Computed values

HSE06 run on Sn3Ge4S3Te4 (Cm), substitutional As on the Te site (As_Te) (site 1 of 4), 25% As doping finished: calculated highest occupied to lowest unoccupied eigenvalue gap = 0.000 eV
LDA run on strontium hexafluorogermanate (Immm) finished: calculated VBM–CBM gap = 6.09 eV
PBEsol+DMFT run on C40 chromium disilicide (P6222), substitutional Br on the Si site (Br_Si), on 1 of 18 sublattice sites finished: maximum dynamically screened moment of a d shell in the paramagnetic state = 0.338 μB, largest instantaneous d-shell magnetic moment = 1.923 μB
HISS+SOC run on CaZnSn, (001) film, about 8 Å thick (on the ordered crystal's own axes) (remark: doubtful: this k-mesh is coarse for a metal) finished: workfunction = 2.62 eV
r2SCAN run on WSi(1 0 0) surface (P4/nmm), 11.0-Å-thick slab finished: workfunction = 4.35 eV
r2SCAN run on barium hafnium sulfide (R-3c), neutral S-site vacancy (V_S), supercell of 30 atoms finished: maximum atomic displacement in the host lattice = 0.401 angstrom
r2SCAN run on CoIr2(1 0 0) surface (C2/m), 9.3-Å-thick slab finished: net spin moment = 1.03 μB per atom
PBEsol run on pyrochlore bismuth platinate, substitutional Cr on the Pt site (Cr_Pt), on 1 of 8 sublattice sites finished: substitution energy E_sub = -3.66 eV
PBEsol run on NbTaHf (P3m1), substitutional vanadium on the Nb site, on 1 of 9 sublattice sites finished: substitution energy E_sub = 0.34 eV
r2SCAN run on Ti2Si3C5 (Cm) finished: heat of formation = -0.25 eV per atom
r2SCAN+D3(BJ)-ATM run on ordered In0.5Ga0.5F3(11-20) surface (R-3), 10.3-Å-thick slab finished: E_surf = 0.92 J/m^2
r2SCAN+SOC run on In2PdIrBa (P4/nmm) finished: density of states N(E) averaged over approximately E_F ± 0.2 eV = 0.551 states/eV per atom
r2SCAN run on ordered Sn0.5Ge0.5 (R3m), substitutional Ga on the Sn site (Ga_Sn) (site 1 of 4), on 1 of 16 sublattice sites finished: density of states N(E) averaged over approximately E_F ± 0.4 eV = 0.133 states/eV per atom
PBEsol+DMFT run on hexagonal CoMnGe (P63/mmc), substitutional Al on the Ge site (Al_Ge), on 1 of 12 sublattice sites finished: maximum dynamically screened moment of a d shell in the paramagnetic state = 3.162 μB, largest instantaneous d-shell magnetic moment = 3.397 μB
HSE06 run on Al5Ag4(1 0 0) surface (P-1), 12.1-Å-thick slab finished: workfunction = 4.16 eV
PBEsol run on Ti3Au3Zn3AlGa2 (P-1) finished: heat of formation = -0.40 eV per atom
WC run on La8CoPd3 (R-3m) finished: calculated VBM–CBM gap = 0.00 eV
BLYP run on Lu4Ca3O9 (R3) finished: calculated maximum bandgap in the neighbourhood of the Fermi energy = 3.850 eV, calculated highest occupied to lowest unoccupied eigenvalue gap = 3.850 eV
r2SCAN+rVV10 run on InRu4Sc5(1 0 1) surface (P4/mmm), 6.3-Å-thick slab (remark: doubtful) finished: density of states N(E) averaged over approximately E_F ± 0.2 eV = 0.697 states/eV per atom
r2SCAN run on AlCu2Zr5(1 0 0) surface (I4/mmm), 10.7-Å-thick slab finished: nearest-neighbor distance averaged over all atoms = 2.788 angstrom, vertical distance between the film's topmost and bottommost nuclei = 8.757 angstrom, minimum nearest-neighbour distance = 2.654 angstrom
mBEEF run on Bi2SnCd(1 1 0) surface (I-42d), 9.5-Å-thick slab finished: ionization energy = 4.48 eV
PBEsol run on manganese(II,III) oxide (I41/a), neutral Mn-site vacancy (V_Mn) (site 2 of 2), supercell of 28 atoms finished: net spin magnetisation per cell = 5 μB, highest spin moment of any atom = 3.595 μB
HSE06 run on Al2CuNi(1 1 0) surface (Fm-3m), 10.3-Å-thick slab finished: calculated VBM–CBM gap = 0.00 eV
HSE06 run on Sc3Si5 (P1), neutral Si-site vacancy (V_Si) (6-fold site), supercell of 32 atoms finished: density of states N(E) averaged over approximately E_F ± 0.4 eV = 0.292 states/eV per atom
PBEsol run on WTi2O6 (P-31m) finished: net spin moment = 0.18 μB per atom
HSE06 run on ordered In0.5Ga0.5S0.5Te0.5, neutral Te-on-S antisite defect (Te_S) in a sheet, supercell of 36 atoms (remark: doubtful) finished: ionization energy = 6.41 eV
HSE06 run on FeLaSrBaO6 (F-43m) (remark: not the ground state; doubtful: two programs disagree under PBEsol) finished: calculated VBM–CBM gap = 2.07 eV
r2SCAN+D3(BJ) run on WTa3S6Te2 (P1), neutral S-site vacancy (V_S) (site 4 of 6), 24-atom cell, μ_i = μ_i(pure element) (remark: doubtful: it includes the strain energy of another functional's geometry) finished: formation energy = 3.41 eV
r2SCAN run on chalcopyrite cadmium tin phosphide, substitutional Mo on the Cd site (Mo_Cd), on 1 of 8 sublattice sites finished: substitution energy E_sub = 1.54 eV
WC run on Zn5Te2SSe2 (P1) finished: hole conductivity effective mass (directional harmonic mean) = 0.250 m₀
PBEsol run on Ti3WO8 (Immm) finished: density of states N(E) averaged over approximately E_F ± 0.4 eV = 0.518 states/eV per atom, spin polarisation in the vicinity of the Fermi level = 12.95 %, highest spin moment of any atom = 0.200 μB
r2SCAN run on SnGaMgN3 (Cc), neutral Mg-on-Sn antisite defect (Mg_Sn), supercell of 36 atoms (remark: doubtful: the moment doesn't fit the electron count, so bands are partly filled on this k-mesh) finished: net spin magnetisation per cell = 1.887 μB, highest spin moment of any atom = 0.582 μB